Computed values

## bare W(110), reaction Hf(NMe2)4 → C8H23HfN4* + H* (by C-H scission; Hf(NMe2)4 = tetrakis(dimethylamido)hafnium) at a full inhibitor layer of benzotriazole (bound by benzotriazole → C6H5N3*; 2.0 per nm²), 1.48 nm² cell
r2SCAN+rVV10 results
reacting C-H distance at the transition state: 1.74 Å
reacting H-W distance at the transition state: 1.95 Å
reacting C-W distance at the transition state: 3.34 Å

## gaseous RuCl2⁺, quartet, cation of: ruthenium dichloride
PBE0-D3(BJ)//ωB97X-D3(BJ) results
electronic energy of the sextet relative to the quartet: 0.03 eV